Q: What does PBEsol give for chromium-site cobalt in A15 trichromium silicide (sublattice concentration 1/24)?
A: The substitutional energy is 0.69 eV.

Q: What does HSE06 give for nitrogen-site phosphorus (next to 4 Hf and 2 Zr) in Hf2Zr2NbN5 in I4mm, #107 (sublattice concentration 1/25)?
A: The substitutional energy is 3.40 eV.

Q: What does PBEsol give for Li substituting for Ge in Ca2SnGeSe4 in P2/m (1 in 4)?
A: The substitutional energy is -1.50 eV.

Q: What does optB86b-vdW give for astatine-site sulfur (site 3 of 3) in TaAt4 in C2/m, #12 (sublattice concentration 1/24) (remark: doubtful: it includes the strain energy of another functional's geometry)?
A: The substitutional energy is -0.13 eV.

Task: estimate the PBEsol+D3(BJ) result for tellurium-site antimony (site 3 of 4) in Cd5ZnTe6 in R3, #146 (sublattice concentration 1/12) (remark: doubtful: it includes the strain energy of another functional's geometry).
Answer: substitutional energy 1.52 eV

Task: estimate the r²SCAN result for zinc-site manganese in kesterite-type CZGS (sublattice concentration 1/5).
Answer: substitutional energy -0.26 eV

Q: What does LDA give for tin-site gallium in Heusler NbNi2Sn (sublattice concentration 1/8) (remark: doubtful: it includes the strain energy of another functional's geometry)?
A: The substitutional energy is -0.74 eV.

Task: estimate the PET-MAD-S 1.6 (machine-learned potential) result for selenium-site bismuth in NbW3S6Se2 in Imm2, #44 (sublattice concentration 1/4) (remark: doubtful: it includes the strain energy of another functional's geometry).
Answer: substitutional energy 1.98 eV

Q: What does PBEsol give for yttrium-site tantalum in Y2NbIr3 in P63/mmc, #194 (sublattice concentration 1/12)?
A: The substitutional energy is 1.71 eV.

Task: estimate the r²SCAN result for aluminum-site tantalum in silver aluminium telluride (AgAlTe2) in I-42d, #122 (sublattice concentration 1/8).
Answer: substitutional energy 2.41 eV

Q: What does HSE06 give for phosphorus-site antimony (next to 2 Hf and 4 Zr) in HfZr3P4 in Pm-3m, #221 (sublattice concentration 1/16)?
A: The substitutional energy is 2.14 eV.

Q: What does r²SCAN give for tin-site cadmium in RhSn2 in I4/mcm, #140 (sublattice concentration 1/16) (remark: doubtful)?
A: The substitutional energy is 0.20 eV.

Q: What does SevenNet-0+D3(BJ) (machine-learned potential) give for rubidium-site cesium in Rb2SeF4Br2 in I4/mmm, #139 (sublattice concentration 1/8)?
A: The substitutional energy is 0.04 eV.

Task: estimate the HSE06+D3(BJ) result for arsenic-site silicon (site 2 of 2) in monoclinic arsenic selenide in P21/c, #14 (sublattice concentration 1/16) (remark: doubtful: it includes the strain energy of another functional's geometry).
Answer: substitutional energy 0.57 eV

Task: estimate the HSE06 result for oxygen-site selenium (6-fold site) in SrCu2O3 in Cmmm, #65 (sublattice concentration 1/18).
Answer: substitutional energy 3.32 eV

Task: estimate the HSE06 result for Cu substituting for Al in MgAl2O4 spinel in Fd-3m (1 in 16) (remark: doubtful: it includes the strain energy of another functional's geometry).
Answer: substitutional energy 7.20 eV

Q: What does r²SCAN give for sulfur-site bromine (4-fold site) in lacunar spinel V4AlS8 in F-43m, #216 (sublattice concentration 1/16) (remark: doubtful)?
A: The substitutional energy is -1.37 eV.

Task: estimate the SCAN+rVV10 result for indium-site zinc (6-fold site) in In3S4 in I41/amd, #141 (sublattice concentration 1/12) (remark: doubtful: it includes the strain energy of another functional's geometry).
Answer: substitutional energy -0.62 eV

Task: estimate the SevenNet-l3i5 (machine-learned potential) result for hafnium-site copper (6-fold site) in Hf3Si2 in P4/mbm, #127 (sublattice concentration 1/18).
Answer: substitutional energy 2.53 eV

Q: What does PET-MAD-S 1.6 (machine-learned potential) give for gallium-site zinc (site 1 of 4) in Mg2Ga9Al in P4/mmm, #123 (sublattice concentration 1/18)?
A: The substitutional energy is -0.13 eV.

Q: What does r²SCAN give for silver-site gold in PtAg3 in Pm-3m, #221 (sublattice concentration 1/24)?
A: The substitutional energy is -0.11 eV.

Q: What does r²SCAN+D3(BJ) give for oxygen-site chlorine (4-fold site) in CaCu2O3 in Pmmn, #59 (sublattice concentration 1/24)?
A: The substitutional energy is 2.02 eV.

Q: What does r²SCAN+SOC give for selenium-site sulfur (next to 3 Y) in La3Y2Se6 in C2/m, #12 (sublattice concentration 1/18) (remark: doubtful: it includes the strain energy of another functional's geometry)?
A: The substitutional energy is -0.34 eV.

Q: What does r²SCAN+rVV10 give for chromium-site ruthenium in A15 Cr3Ir (sublattice concentration 1/24)?
A: The substitutional energy is -0.02 eV.